DFT results

DFT-r2SCAN run on GaMo (space group Pm-3m) finished: formation energy = 0.19 eV/atom
DFT-r2SCAN run on Pb2Ba2As2O (space group I4/mmm) finished: formation energy = -1.10 eV/atom
LAK run on Zn2CdNi2Se5 (space group I-4m2) (remark: doubtful: it includes the strain energy of another functional's geometry) finished: formation energy = -0.54 eV/atom
DFT-PBEsol run on BiLaBa2O6 (space group R-3) finished: formation energy = -2.49 eV/atom
PET-OMat-S (machine-learned potential) run on Pt2Ge2TeSe (space group P21) finished: formation energy = -0.48 eV/atom
r2SCAN+rVV10 run on WSnSe4 (space group C2/m) finished: formation energy = -0.33 eV/atom
PET-OMat-S (machine-learned potential) run on Sn2Ni3Cu2 (space group C2/m) finished: formation energy = 0.07 eV/atom
DFT-PBEsol run on Al3Ta2 (space group Cmcm) finished: formation energy = -0.15 eV/atom [measured: Al3Ta2 (phase not stated): formation enthalpy -0.196 eV/atom (298 K, Knudsen effusion mass spectrometry)]
DFT-r2SCAN run on Hf13Ba2O22 (space group Cmce) (remark: doubtful) finished: formation energy = -3.17 eV/atom
DFT-r2SCAN run on InLaSr2Te4 (space group P2/m) finished: formation energy = -1.61 eV/atom
MACE-MPA-0 (machine-learned potential) run on Co4VHf3 (space group P4/mmm) finished: formation energy = -0.28 eV/atom
DFT-r2SCAN run on In2V3TiGe2 (space group P3m1) finished: formation energy = 0.07 eV/atom
SOGGA run on Pb2GeTe3 (space group Immm) finished: formation energy = -0.24 eV/atom
r2SCAN+D3(BJ) run on NbS2H (space group R3m) finished: formation energy = -1.05 eV/atom
DFT-r2SCAN run on Fe2LaBaO5 (space group P4/mmm) (remark: doubtful) finished: formation energy = -2.55 eV/atom
DFT-r2SCAN run on double perovskite Sr2AlTaO6 (space group Fm-3m) finished: formation energy = -3.41 eV/atom